Computed values

missing O atom with S added, near the boundary of amorphous SiO2 on amorphous InGaZnO4 (model 2), at a depth of 5.7 Å in amorphous SiO2 from interface 1; HISS (remark: one site in one model; the same calculation in HSE06 missed its lab check); transition level above valence band of amorphous InGaZnO4 (+1/0) 1.11 eV
monoclinic HfO2(010) sandwiched between W(110) electrodes with 5.6 additional O atoms/nm², O atom (bonded to 4 Hf at 2.06 to 2.57 Å; 4.3 Å into the monoclinic HfO2(010) from the electrode's outer plane) in a stack; PBEsol ΔSCF on r2SCAN geometries (remark: atoms' shifts narrowly missed their lab check; one small model of the interface; the oxide's binding energies are probably too high); core-level O 1s binding energy (from the Fermi level, calibrated to one measured line) 531.20 eV
atomic Br adsorbed on Si-terminated tetragonal MoSi2(112); r2SCAN+rVV10//rev-vdW-DF2 (remark: the same calculation in rev-vdW-DF2 missed its lab check); adsorption energy (negative if bound) -3.37 eV; formation energy (against HBr(g) and H2(g)) -1.68 eV
an isolated pair of neutral Ca and V atoms, lowest electronic state found, spin-unrestricted; scalar-relativistic r2SCAN; net number of unpaired spins (0.5 Å apart) 1; net number of unpaired spins (0.6 Å apart) 1; net number of unpaired spins (0.7 Å apart) 1; net number of unpaired spins (0.8 Å apart) 1; net number of unpaired spins (0.9 Å apart) 1; net number of unpaired spins (1 Å apart) 3